NaNbO3 in R3c, (11-20) surface, 10.8 Å film
functional: LDA
ionisation energy: 6.86 eV

Hf<sub>3</sub>Zr<sub>2</sub>S<sub>10</sub> in C2/m, monoclinic, 2D form, 1 layer
functional: rSCAN
ionisation energy: 6.74 eV

Cd<sub>2</sub>STe (11-20) in P3m1, trigonal, 8.7 Å film
functional: HSE06
ionisation energy: 6.07 eV

BiSb<sub>3</sub> (11-20) in R3m, rhombohedral, 6.6 Å film
functional: PBEsol
ionisation energy: 4.55 eV

TiO2-II in Pbcn, (100) surface, 9.2 Å film
functional: HSE03
ionisation energy: 8.67 eV
observed: TiO2 (anatase, I41/amd): ionisation energy 7.3 eV (valence band maximum relative to vacuum)

Ga<sub>3</sub>Al<sub>2</sub>AsSb<sub>4</sub> (010) in Cm, monoclinic, 4.3 Å film
functional: PBEsol
ionisation energy: 5.02 eV

YBi<sub>2</sub>SbS<sub>6</sub> in Cm, monoclinic, 2D form, 1 layer
functional: PBE+D3(BJ)
remark: doubtful
ionisation energy: 5.92 eV

Al<sub>3</sub>PAs<sub>2</sub> (11-20) in P3m1, trigonal, 5.9 Å film
functional: PBE
ionisation energy: 5.50 eV